When an O atom (neighbours Ga at 1.83 Å (which has 4 O), Ga at 1.87 Å (5 O), Zn at 1.95 Å (4 O)) in amorphous ternary oxide containing gallium and zinc in a mole ratio of 2 to 1 (undefected host, quenched structure no. 1, broadening width 1 eV, energies corrected to reproduce the experimental peak in ZnO) is calculated with LAK with a full core hole on r²SCAN geometries (remark: not checked against measurements; a learned potential made the glass), the peak cross-section of the O K-edge absorption (1st of 2 peaks) is 1.15 Mb and the peak cross-section of the O K-edge absorption (2nd of 2 peaks) is 0.58 Mb.

We ran ωB97M-V//r²SCAN+rVV10 on Mo(CO)₆ adsorbed on F-terminated Si(100)-(2×1) with one F per dimer atom (adsorbed without dissociation, 0.85/nm²) (remark: not checked against measurements) and found that its adsorption energy (negative if bound) is -0.69 eV.

When S occupying an interstitial site under the Ni-terminated (100) surface of delta-Ni₂Si (b<a<c axes, S at 1.9 atoms per nm², lowest-energy site in the 2.15–4.3 Å depth range) is calculated with rev-vdW-DF2 (remark: this method missed its lab check on pure metals; the clean slab may be magnetic; a host atom moved far off its site; metastable, as a structure with a displaced host atom lies over 1 eV lower), the absorption energy (S taken from gaseous H2S minus H2, negative if exothermic) is 3.73 eV.

When a complex of antisite carbon on the silicon sublattice and a substitutional nitrogen impurity at the carbon site in 3C-SiC [F-43m, no. 216] (3C polytype, charge 0, spin 1/2, about C3v symmetry, nucleus: C with 1 C at 1.56 Å and 3 Si at 1.91 to 1.94 Å, 1.56 Å from the atom with the most spin, mean of 3 alike) is calculated with r²SCAN on HSE06 geometries, the net spin on the atom (in its Voronoi cell) is 0.004 electrons.

When an O atom (neighbours Zn at 1.91 Å (which has 4 O), Zn at 2.02 Å (4 O), Zn at 2.03 Å (4 O), In at 2.19 Å (5 O)) in non-crystalline In–Ga–Zn oxide with [In]:[Ga]:[Zn] = 1:1:2 (undefected host, quenched structure no. 8, broadening width 1 eV, energies corrected to reproduce the experimental peak in ZnO) is calculated with r²SCAN with half a core hole (remark: not checked against measurements; a learned potential made the glass), the peak cross-section of the O K-edge absorption (1st of 4 peaks) is 0.90 Mb, the peak cross-section of the O K-edge absorption (2nd of 4 peaks) is 1.19 Mb, the peak cross-section of the O K-edge absorption (3rd of 4 peaks) is 0.45 Mb and the peak cross-section of the O K-edge absorption (4th of 4 peaks) is 0.42 Mb.

When the etch step (*Ge)3Ge(NH2) + H2O(g) → (*Ge)2Ge(NH2)(OH) + *GeH (H2O breaking the Ge-Ge back bond) on hydrogen-terminated germanium (111) with one Ge-H bond per top-layer atom (1.25 nm² surface cell) is calculated with transition-state theory on rev-vdW-DF2//r²SCAN+rVV10 (remark: r2SCAN+rVV10 missed its lab check on barriers), the log10 of the rate of crossing the barrier in s⁻¹ (from the gas at 1 Torr, per free site, 25 °C) is -27.0, the log10 of the rate of crossing the barrier in s⁻¹ (from the gas at 1 Torr, per free site, 250 °C) is -14.7, the log10 of the rate of crossing the barrier in s⁻¹ (from the gas at 1 Torr, per free site, 600 °C) is -8.0, the log10 of the rate constant of crossing the barrier in s⁻¹ (from the adsorbed state, 25 °C) is -22.7, the log10 of the rate constant of crossing the barrier in s⁻¹ (from the adsorbed state, 250 °C) is -8.6 and the log10 of the rate constant of crossing the barrier in s⁻¹ (from the adsorbed state, 600 °C) is -1.0.

When gaseous MoCl(CO)2 (name: dicarbonylchloromolybdenum) is calculated with binary-encounter-Bethe (BEB) theory on G0W0 levels//ωB97X-D3(BJ) (remark: not checked against measurements; a ground state's spin is unsure), the total electron-impact ionization cross section at 10 eV is 0.331 Å², the total electron-impact ionization cross section at 12 eV is 1.11 Å², the total electron-impact ionization cross section at 15 eV is 2.87 Å², the total electron-impact ionization cross section at 20 eV is 5.97 Å², the total electron-impact ionization cross section at 30 eV is 10.5 Å² and the total electron-impact ionization cross section at 50 eV is 14.1 Å².

We ran ωB97X-D3(BJ) on the initial complex formed between Ti(NH₂)₂I₂ and NH₃ in the gas phase before protolytic cleavage to Ti(NH₂)₃I and HI (S = 0) and found that its H-I distance (bond that the reaction forms) is 3.19 Å and its H-I Mayer bond order (bond that the reaction forms) is 0.00.

When Mn on Ga's site in InGaZnO4 [P2/m] (Ga and Zn ordered in rows, charge -1, spin 5/2, about Cs symmetry, nucleus: O with 1 Mn at 2.08 Å and 3 In at 2.15 to 2.18 Å, 2.08 Å from the atom with the most spin) is calculated with DD-PBE0 on HSE06 geometries, the isotropic ¹⁷O hyperfine coupling a is -7.96 MHz, the axial ¹⁷O hyperfine coupling b (A∥ = a + 2b) is -0.79 MHz, the quadrupole coupling eQVzz/h of ¹⁷O is 1.24 MHz and the net spin on the atom (in its Voronoi cell) is 0.060 electrons.

We ran r2SCAN on a complex of a substitutional hafnium impurity at the aluminum site and a substitutional yttrium impurity at the aluminum site in sapphire (Al₂O₃) (lowest-energy configuration for each charge state) (remark: the supercell may bias an open shell's anisotropy; not checked against measurements) and found that its lowest principal value of the elastic dipole (positive if it expands the crystal) (charge 0) is 28.6 eV, its middle principal value of the elastic dipole (positive if it expands the crystal) (charge 0) is 46.5 eV and its highest principal value of the elastic dipole (positive if it expands the crystal) (charge 0) is 46.5 eV.

We ran rev-vdW-DF2 on tmeda adsorbed on Al-terminated Ni2Al3(10-11) (tmeda: tetramethylethylenediamine) and found that its zero-point energy change on adsorption is 0.08 eV, its net Bader charge on the adsorbate is -0.33 e, its work function change on adsorption (one adsorbate per 1.21 nm²) is -1.41 eV and its highest harmonic wavenumber of the adsorbate is 3033 cm-1.

We ran PBEsol on r²SCAN geometries on a substitutional silver impurity at the silicon site in TiSi₂ [Cmcm, no. 63] (most stable of the symmetry-inequivalent sites, chemical-potential limits from the pure elements or the onset of spontaneous vacancies, other compounds neglected) (remark: not checked against measurements) and found that its solution energy (Ti-rich, Ag from bulk Ag) is -0.11 eV and its solution energy (Si-rich, Ag from bulk Ag) is 0.90 eV.

When nitrogen on the oxygen site near the Al₂O₃/GaN(0001) interface (GaN(000-1)/a-Al₂O₃, N face, interface 2, 1.8 Å into a-Al₂O₃, site coordinated by 3 Al) is calculated with HSE06 (remark: one site in one model; shallow levels aren't counted; includes a wider rearrangement of the stack; the defect moves or rebonds away from this site), the stable charge with the Fermi level at the VBM of GaN is 2 e and the stable charge with the Fermi level at the CBM of GaN is -1 e.

When fluorine hopping between interstitial positions in alpha-quartz GeO₂ [P3₁21, no. 152] (path: the lowest for long-range travel along one line, charge +1) is calculated with r2SCAN (remark: a rival form or path lies close; not checked against measurements), the migration barrier at a hydrostatic volume change of -1.5% is 1.033 eV, the migration barrier at a hydrostatic volume change of +1.5% is 1.007 eV, the migration barrier at -2% biaxial strain in the (001) plane is 1.009 eV, the migration barrier at +2% biaxial strain in the (001) plane is 1.022 eV, the migration barrier at -1% strain under uniaxial stress along [100] in the most favourable orientation is 0.999 eV and the migration barrier at +1% strain under uniaxial stress along [100] in the most favourable orientation is 1.019 eV.

When gaseous Al(NH2)2 (name: diamidoaluminium) is calculated with G0W0@ωB97X-D3(BJ)//ωB97X-D3(BJ) (remark: not checked against measurements), the binding energy of occupied level 7 (counted from the highest, with levels of like energy grouped) is 16.2 eV, the binding energy of occupied level 8 (counted from the highest, with levels of like energy grouped) is 16.4 eV and the binding energy of occupied level 9 (counted from the highest, with levels of like energy grouped) is 26.0 eV.

When an O atom (bonded to 1 In and 3 Zn; 2.81 Å from the defect) at an O vacancy with one H 3.9 Å away (charge -1; as H on metal; the missing O was bonded to 1 In and 3 Zn; the metals nearest to the vacant site are Zn at 1.5 Å, Zn at 1.7 Å, Zn at 1.8 Å, Zn at 2.6 Å and Zn at 2.9 Å) in amorphous ternary oxide containing indium and zinc in a mole ratio of 1 to 3 is calculated with r2SCAN (remark: such values missed their lab check; a learned potential made the glass; metals trap two of the electrons, and in HSE06 such forms are almost never as stable as charge +1), the quadrupole coupling C_Q of ¹⁷O is -1.41 MHz and the field-gradient asymmetry η is 0.67.